harmonic transition-state theory on r²SCAN+rVV10//rev-vdW-DF2 predicts that the reaction Mo(cyclo[C(CH2)CHCHCHCHCH])(PhMe)* → Mo(PhMe)* + cyclo[C(CH2)CHCHCHCHCH]* on Mo(110) (remark: the same calculation in rev-vdW-DF2 missed its lab check on barriers; the saddle has no imaginary mode on a rigid slab; the barrier may be far too high, as the path may not begin at the reactant's lowest pose) has a log10 of the forward rate constant in s⁻¹ at 200 °C of -3.6, a log10 of the forward rate constant in s⁻¹ at 300 °C of -0.5, a log10 of the forward rate constant in s⁻¹ at 400 °C of 1.6 and a log10(k_rev/s⁻¹) at 300 °C, per site at unit coverages of -5.5.
harmonic transition-state theory on r²SCAN+rVV10//rev-vdW-DF2 gives the reaction Ru(CH3C(O)CHC(CH2)O)(acac)(CO)2* → Ru(acac)(CO)2* + CH3C(O)CHC(CH2)O* on Ru(0001) (acac: acetylacetonate) (remark: the same calculation in rev-vdW-DF2 missed its lab check on barriers; no saddle, as the path falls straight to the products) a log10 of the forward rate constant in s⁻¹ at 200 °C of 7.0, a log10 of the forward rate constant in s⁻¹ at 300 °C of 7.9, a log10 of the forward rate constant in s⁻¹ at 400 °C of 8.5 and a log10(k_rev/s⁻¹) at 300 °C, per site at unit coverages of 3.6.
harmonic transition-state theory on RPBE//rev-vdW-DF2 predicts that the loss of one H atom from adsorbed CH2CC to the Al/Ir-terminated IrAl(110) surface, leaving CHCC* and H* has a log10 of the forward rate constant in s⁻¹ at 200 °C of 0.1, a log10 of the forward rate constant in s⁻¹ at 300 °C of 2.4, a log10 of the forward rate constant in s⁻¹ at 400 °C of 4.0 and a log10(k_rev/s⁻¹) at 300 °C, per site at unit coverages of 6.8.
harmonic transition-state theory on optB88-vdW//rev-vdW-DF2 predicts that the reaction vtms* → Si(CH3)3* + CH2CH* on Al-terminated θ-CuAl2(001) (vtms: vinyltrimethylsilane, SiC5H12) (remark: the same calculation in rev-vdW-DF2 missed its lab check on barriers) has a log10 of the forward rate constant in s⁻¹ at 200 °C of -0.3, a log10 of the forward rate constant in s⁻¹ at 300 °C of 1.9, a log10 of the forward rate constant in s⁻¹ at 400 °C of 3.4, a log10(k_rev/s⁻¹) at 300 °C, per site at unit coverages of 0.8 and a log10 of the fraction of gas-phase collisions with the surface that lead to reaction at 300 °C of -2.7.
harmonic transition-state theory on optB88-vdW//rev-vdW-DF2 gives the *Ta(NH)I + *H → *Ta(NH) + *HI step over N-terminated ε-phase TaN(10-11) (remark: the same calculation in rev-vdW-DF2 missed its lab check on barriers; only an estimate, as no saddle converged) a log10 of the forward rate constant in s⁻¹ at 200 °C, per site at unit coverages of -13.3, a log10 of the forward rate constant in s⁻¹ at 300 °C, per site at unit coverages of -8.5 and a log10 of the forward rate constant in s⁻¹ at 400 °C, per site at unit coverages of -5.1.
harmonic transition-state theory on optB88-vdW//rev-vdW-DF2 gives the reaction Co(CH3C(O)CHC(CH2)O)(acac)2* → Co(acac)2* + CH3C(O)CHC(CH2)O* on Al/Co-terminated CoAl(110) (acac: acetylacetonate) (remark: the same calculation in rev-vdW-DF2 missed its lab check on barriers; close to its periodic image, so may depend on the cell's size; no saddle was found on the path) a log10 of the forward rate constant in s⁻¹ at 200 °C of 11.7, a log10 of the forward rate constant in s⁻¹ at 300 °C of 12.2, a log10 of the forward rate constant in s⁻¹ at 400 °C of 12.5 and a log10(k_rev/s⁻¹) at 300 °C, per site at unit coverages of 7.7.
harmonic transition-state theory on r²SCAN+rVV10//rev-vdW-DF2 gives *SiBrI → *SiI + *Br on t-MoSi2(112) (tetragonal phase, Si-terminated) (remark: the same calculation in rev-vdW-DF2 missed its lab check on barriers) a log10 of the forward rate constant in s⁻¹ at 200 °C of 10.0, a log10 of the forward rate constant in s⁻¹ at 300 °C of 10.4 and a log10 of the forward rate constant in s⁻¹ at 400 °C of 10.7.
harmonic transition-state theory on optB88-vdW//rev-vdW-DF2 predicts that the reaction Rh(MeCp)* + H* → Rh* + MeCpH* on Rh(111) (MeCpH: 1-methylcyclopentadiene) (remark: the same calculation in rev-vdW-DF2 missed its lab check on barriers; the saddle is only one stage's, and another may be higher; DFT didn't follow the whole path) has a log10 of the forward rate constant in s⁻¹ at 200 °C, per site at unit coverages of -1.3, a log10 of the forward rate constant in s⁻¹ at 300 °C, per site at unit coverages of 1.0, a log10 of the forward rate constant in s⁻¹ at 400 °C, per site at unit coverages of 2.6 and a log10(k_rev/s⁻¹) at 300 °C, per site at unit coverages of 9.0.